DFT results

Compound; System; Theory; Remark; Result
a-HfO2 slab with 6.7 surface OH per nm²; "reaction O-[C6H12BO2]* + HfCl4 → O-HfCl3* + [C6H12BO2]Cl at a full inhibitor layer of pinacolborane (bound by HBpin + H* → BC6H12O2* + H2; 3.3 per nm²), 1.19 nm² cell"; rev-vdW-DF2//r2SCAN+rVV10; "not checked against measurements; a surface atom is drawn up, over an unknown barrier; an unconfirmed saddle; includes a rearrangement of the surface; one patch of a glass that a learned potential made; other bonds change too; the top may be a constrained point on the way into the layer"; "transition-state energy (relative to the separated reactants) 1.18 eV; activation barrier (from the adsorbed state) 1.57 eV"
pristine Ru(0001); "reaction Rh(acac)3 → C15H20O6Rh* + H* (by C-H scission; Rh(acac)3 = tris(acetylacetonato)rhodium) at a full inhibitor layer of aniline (bound by aniline → C6H6N* + ½ H2; 1.9 per nm²), less one molecule per cell,, 1.57 nm² cell"; optB88-vdW//r2SCAN+rVV10; not checked against measurements; "transition-state energy (relative to the separated reactants) -1.08 eV; activation barrier (from the adsorbed state) 0.38 eV; shift of the transition-state energy by the inhibitor (inhibited less uninhibited surface, each at its best site) 1.42 eV; reaction energy (from the separated reactants to the adsorbed products) -1.62 eV"
pristine W(110); "reaction MoCp2H2 → MoH(C5H5)2* + H* (MoCp2H2 = bis(cyclopentadienyl)dihydridomolybdenum) at a full inhibitor layer of aniline (bound by aniline → C6H6N* + ½ H2; 2.7 per nm²), 1.48 nm² cell"; optB88-vdW//r2SCAN+rVV10; "not checked against measurements; a higher saddle may lie on the way; from a constrained structure, not a true saddle; other bonds change too; the inhibitors move aside, over an unknown barrier; the top may be a constrained point on the way into the layer"; "transition-state energy (relative to the separated reactants) 0.18 eV; shift of the transition-state energy by the inhibitor (inhibited less uninhibited surface, each at its best site) 4.44 eV"
bare Cu(111); "reaction [C4H9S]* + Ru(PhEt)(Et-chd) → [C4H9S]Ru(PhEt)* + Et-chd (Ru(PhEt)(Et-chd) = (1-ethyl-1,4-cyclohexadiene)(ethylbenzene)ruthenium) at a full inhibitor layer of butanethiol (bound by BuSH → C4H9S* + ½ H2; 6.1 per nm²), less one molecule per cell,, 1.48 nm² cell"; r2SCAN+rVV10; "not checked against measurements; from a constrained structure, not a true saddle; its electronic state is in doubt"; "transition-state energy (relative to the separated reactants) 3.25 eV; activation barrier (from the adsorbed state) 3.93 eV"